Crystal; Space group; Case; Functional; Result
PbSiAs₂; R3m; -0.75% equibiaxial strain in (0001); PBE+D3(BJ); strain perpendicular to the (0001) plane -0.034 %
ScMgTe₂I; I4̄m2; -; DFT-PBEsol; "D_calc 4.448 g cm⁻³; average nearest-neighbour interatomic distance 2.822 Å; lattice parameter a 4.332 Å; c-axis length 17.96 Å; ⟨d⟩ from the Te site to its 3 NNs 2.765 Å"